When BaAg2GeSeTe3 (P1) is calculated with r2SCAN meta-GGA, the calculated largest gap near E_F is 0.358 eV and the calculated ε(lowest unoccupied) − ε(highest occupied) is 0.316 eV.

We ran r2SCAN meta-GGA on the (001) orthorhombic Rh2Mo surface (Pnma) (film 16.4 angstroms in thickness) and found that its nearest-neighbor distance averaged over all atoms is 2.611 Å, its geometric slab thickness excluding atomic radii is 15.19 Å and its smallest interatomic separation is 2.536 Å.

When CaP3 (C2/m) is calculated with mBEEF, the electronic DOS in a window of about ±0.2 eV centered on the Fermi energy is 0.020 states/eV per atom.

When tetragonal InAu2Mg3 (P4/mmm) is calculated with r2SCAN meta-GGA, the volume is 19.3 Å^3/atom.

When rhombohedral Al3RhS6 (R-3) is calculated with GGA-PBEsol (remark: without LO-TO splitting), the highest-frequency Γ mode without LO–TO splitting is 398 cm-1.

We ran SCAN+rVV10 on a neutral vacancy on the Cl sublattice (3-fold site) in alpha-Y2NCl3 (supercell of 24 atoms) and found that its calculated largest gap near E_F is 2.663 eV and its calculated ε(lowest unoccupied) − ε(highest occupied) is 0.616 eV.

When the (110) orthorhombic AgScBaS2Se surface (Cmcm) (film 7.7 angstroms in thickness) is calculated with HSE06 hybrid DFT, the nearest-neighbor distance averaged over all atoms is 2.615 Å, the geometric slab thickness excluding atomic radii is 7.548 Å and the smallest interatomic separation is 2.461 Å.

We ran GGA-PBEsol on the (11-20) surface of CaRuGa2 (R-3m) (10.5 Å film) and found that its workfunction is 4.00 eV.

When tetragonal Cs2GeF2Cl4 (I4/mmm) is calculated with HSE06 hybrid DFT, the volume is 29.5 Å^3/atom.

We ran BLYP on a neutral vacancy on the Al sublattice (site 1 of 2) in tetragonal Al4Ni2CoIr (I4mm) (32 atoms per supercell, pure elements as reference) (remark: doubtful: it includes the strain energy of another functional's geometry) and found that its E_f is 1.48 eV.

We ran HSE06 hybrid DFT on the (11-20) rhombohedral Al4Ni2IrRu surface (R-3m) (film 10.4 angstroms in thickness) (remark: doubtful) and found that its electronic DOS in a window of about ±0.2 eV centered on the Fermi energy is 0.346 states/eV per atom.

We ran BLYP on Hf substituting for Mo in Mo3Ir (Pm-3n) (16.7% Hf) and found that its electronic DOS in a window of about ±0.4 eV centered on the Fermi energy is 1.101 states/eV per atom.

When a neutral vacancy on the Te sublattice (next to 3 Cd and 1 Hg) in triclinic HgCd5S4Te2 (P1) (24 atoms per supercell, pure elements as reference) is calculated with r2SCAN meta-GGA, the E_f is 1.57 eV.

When tetragonal NbCs2ClI5 (I4mm) is calculated with r2SCAN meta-GGA, the unit-cell edge length a is 8.271 Å and the length of lattice vector c is 11.26 Å.

We ran r2SCAN+SOC on a neutral Pd interstitial in LaPdGa (P-6m2) (36-atom cell) and found that its electronic DOS in a window of about ±0.4 eV centered on the Fermi energy is 0.696 states/eV per atom.

We ran r2SCAN meta-GGA on a neutral vacancy on the N sublattice (site 1 of 2) in monoclinic AlGa5N2P4 (Cm) (36 atoms per supercell, pure elements as reference) and found that its E_f is 2.30 eV.

When Zr3N2S (P63/mmc) is calculated with r2SCAN+SOC, the electronic DOS in a window of about ±0.4 eV centered on the Fermi energy is 0.282 states/eV per atom.

When tetragonal Ca3PClI2 (P4/mmm) is calculated with GGA-PBEsol, the elastic Debye temperature θ_D is 273.3 K.

When the (001) orthorhombic Ga6Mn5 surface (Immm) (film 5.9 angstroms in thickness) is calculated with LDA+SOC, the calculated energy band gap is 0.00 eV.

When a neutral Pt vacancy in MgPtAl (Pnma) (24-atom cell, from the pure elements) is calculated with vdW-DF-cx (remark: doubtful: it includes the strain energy of another functional's geometry), the E_f is 2.95 eV.

When a neutral vacancy on the C sublattice (next to 6 Hf) in monoclinic TiHf3C2N2 (C2/m) (48 atoms per supercell, pure elements as reference) is calculated with PET-MAD-S 1.6 (machine-learned potential), the E_f is 1.48 eV.

We ran GGA-PBEsol on a neutral vacancy on the Sc sublattice in tetragonal ScCaSb (I4/mmm) (30 atoms per supercell, pure elements as reference) and found that its E_f is 0.83 eV.

We ran PBEsol+DMFT on monoclinic NbZrSe4 (P2/m) and found that its long-time d-shell moment in the paramagnet (maximum over sites) is 0.214 μ_B, its largest unscreened (instantaneous) d-shell local moment is 1.706 μ_B and its ratio of the quasiparticle effective mass to the band mass is 1.113.

We ran r2SCAN meta-GGA on the (100) tetragonal MnCs2F2Cl4 surface (I4/mmm) (film 6.9 angstroms in thickness) and found that its net magnetization is 0.33 μB/atom.